[r2SCAN] Mn₂Ni₃Ge (R3̄m), point defect Ga_Ge, sublattice concentration 1/4: a = 4.824 Å, cell parameter along the c axis = 11.25 Å, average of the 6 shortest interatomic distances from the doping site = 2.348 Å, relative variation of the volume per atom = -0.006 %
[HSE06] Sc₃Al₃SiN₅ (Cm), middle dopant pair (remark: doubtful: it includes the strain energy of another functional's geometry): pair interaction energy (negative = attractive) = -4.088 eV
[HSE06] MgCd6Se3Te4 (R3m), neutral Te vacancy (site 1 of 4), 42-atom cell: calculated largest spacing between adjacent energy levels near the Fermi level = 1.250 eV, calculated energy gap between occupied and unoccupied states = 1.250 eV
[PBEsol] Si2CGe (Pmc21), neutral Si vacancy (site 3 of 4), 32-atom cell, from the pure elements: defect formation energy = 1.11 eV
[r2SCAN] MoPd₃ (I4/mmm), point defect V_Mo×, 36-atom supercell: density of electronic states g(E) within roughly 0.4 eV on either side of the Fermi level = 0.736 states/eV per atom
[PET-OMat-S (machine-learned potential)] SrMn₂F₆ (P3̄1m): bulk modulus B = 60 GPa
[r2SCAN+rVV10] ε-TiO, point defect Pt_Ti (6-fold site), sublattice concentration 1/18 (remark: doubtful: it includes the strain energy of another functional's geometry): energy of substitution = 6.73 eV
[HSE06] BiInO₃ (Pnma), point defect Tl_In, 12.5% Tl substitution: calculated largest spacing between adjacent energy levels near the Fermi level = 3.199 eV, calculated energy gap between occupied and unoccupied states = 3.199 eV
[vdW-DF3-opt1] Co₄GaSe₈ (F4̄3m), (001) face, t_film = 15.0 Å: density of electronic states g(E) within roughly 0.2 eV on either side of the Fermi level = 0.503 states/eV per atom
[MS2] GaAl₃P₂As₂ (R3m), point defect Fᵢ×, 32-atom supercell, elemental reference states (remark: doubtful: it includes the strain energy of another functional's geometry): defect formation energy = -1.52 eV
[WC] Pd2NiZn (Fm-3m): density of electronic states g(E) within roughly 0.4 eV on either side of the Fermi level = 1.253 states/eV per atom, spin polarisation near the Fermi level = -53.71 %, maximum site-projected spin moment = 0.547 Bohr magnetons
[r2SCAN] TaNbO5 (C2), Cl substituting for O (site 1 of 6), 1 in 20: a = 12.94 Å, length of lattice vector b = 4.985 Å, cell parameter along the c axis = 5.652 Å, average of the 3 shortest interatomic distances from the doping site = 2.444 Å, relative variation of the volume per atom = 5.216 %
[r2SCAN+SOC] Nb2RuTe4 (C2/m), (110) surface, 3.5 Å film: calculated E_gap = 0.00 eV
[r2SCAN] SrAu₂SnS₄ (I222), (100) face, t_film = 12.9 Å: calculated smallest direct gap = 1.840 eV
[WC] chalcopyrite CuGaSe₂, point defect Hf_Ga, 25% Hf substitution (remark: doubtful): total spin moment ms of the cell = 0.065 Bohr magnetons, maximum site-projected spin moment = 0.024 Bohr magnetons
[r2SCAN] Na₂AgSbCl₆ (R3), point defect Oᵢ×, 40-atom supercell, elemental reference states: defect formation energy = 0.86 eV